Calculated properties

Q: What does r²SCAN give for Al substituting for Co in IrCo2Ni (space group P4/mmm) (1 in 16)?
A: The energy of substitution is -1.39 eV.

Q: What does GGA-PBEsol give for an As-on-Sb substitution (site 2 of 8) in ordered In0.125Ga0.5Al0.375Sb (space group Cm, No. 8) (site fraction 1/24)?
A: The energy of substitution is -0.45 eV.